First-principles data

We ran LDA on In_Ti in S6SnTi2 [P-31m] (1 out of 6) (remark: doubtful: it includes the strain energy of another functional's geometry) and found that its substitutional energy is 3.36 eV.